Computed values

compound, system, functional, remark, result
freestanding (-111)-oriented monoclinic ZrO2 (P21/c) thin film with a thickness of 5 cation layers, "in-plane lattice relaxed, with areas as cut, bare", one-shot HSE06 on r²SCAN+rVV10 orbitals and geometries, not checked against measurements; the k-mesh can miss a band edge, VBM depth below the mean vacuum level of the two faces 7.66 eV; electron affinity referenced to the mean vacuum level of the two surfaces 2.57 eV; calculated band gap (counting any surface states) 5.08 eV
a free-standing (110) film of 8 cation layers cut from monoclinic (P21/c) HfO2, "at -1.5% biaxial strain, bare", HSE06 on r²SCAN+rVV10 geometries, not checked against measurements; the k-mesh can miss a band edge, VBM depth below the mean vacuum level of the two faces 6.70 eV; electron affinity referenced to the mean vacuum level of the two surfaces 1.53 eV; calculated band gap (counting any surface states) 5.17 eV
"wurtzite ZnO (11-20) slab model (space group P63mc, 5 cation layers, no substrate)", bare, HSE06 on r²SCAN+rVV10 geometries, this method missed its lab check; the k-mesh can miss a band edge, "IP (bulk VBM, average of both sides) 7.10 eV"
unsupported 6-cation-layer Hf0.5Zr0.5O2 (001) slab cleaved from the tetragonal P42/nmc phase, "indexed on a 3.6 × 3.6 × 5.2 Å cell, Hf and Zr in alternate planes, with 1 × (O replaced by 2 F) on each face per 26 Å² cell", HSE06 on r²SCAN+rVV10 geometries, "not checked against measurements; the film left that phase as it relaxed, and what it became depends on the search; the k-mesh can miss a band edge", VBM depth below the mean vacuum level of the two faces 8.94 eV; electron affinity referenced to the mean vacuum level of the two surfaces 3.25 eV; calculated band gap (counting any surface states) 5.70 eV
a free-standing (001) film of 6 cation layers cut from monoclinic (P21/c) HfO2, "2×1 cell, bare, doped with 1 Si for Hf per 53 Å² cell, dopants in the second cation layer", one-shot HSE06 on r²SCAN+rVV10 orbitals and geometries, not checked against measurements; the k-mesh can miss a band edge, ionisation energy I for the face near the dopant sites 7.95 eV; ionization energy at the surface far from the dopants 8.18 eV; electron affinity of the surface near the dopants 2.54 eV; surface electron affinity on the side of the slab furthest from the dopant atoms 2.77 eV; calculated band gap (counting any surface states) 5.41 eV
unsupported 6-cation-layer slab model of the rutile (P42/mnm) TiO2 (101) surface, "2×1 cell, with 2 NH3 taken up on each face per 50 Å² cell", r²SCAN+rVV10, not checked against measurements; sensitive to the arrangement of H; the k-mesh can miss a band edge, VBM depth below the mean vacuum level of the two faces 4.74 eV; electron affinity referenced to the mean vacuum level of the two surfaces 2.30 eV; calculated band gap (counting any surface states) 2.44 eV